First-principles data

alpha-cesium lead iodide / PBEsol / reciprocal of the direction-averaged inverse hole effective mass 0.130 m₀
MnFeB2 [P2_1/m], (001)-plane biaxial strain: +1% / PBEsol / average volume per atom 8 Å³ per atom
VPt3 [Pm-3m], (111)-plane biaxial strain: -1.5% / PET-OMat-S (machine-learned potential) / strain energy 9.894 meV/atom / average in-plane normal stress (+ tensile, − compressive) -7.466 GPa
In2MnZrTe4 [I-42m] / revPBE / maximum local spin moment 3.973 Bohr magnetons
L12-ordered AgAu3 / PBEsol / average volume per atom 17 Å³ per atom
1T-hafnium diselenide / vdW-DF-cx / average volume per atom 24 Å³ per atom
WMoS4, 2D form, +1% uniaxial strain along the shortest lattice vector / AM05 / E_vac − E_VBM 5.8 eV
Ba2ZrTiO6 [P4/mmm], +3% [110] uniaxial strain / PET-MAD-S 1.6 (machine-learned potential) / strain energy 9.314 meV/atom / uniaxial stress σ (positive in tension) 6.894 GPa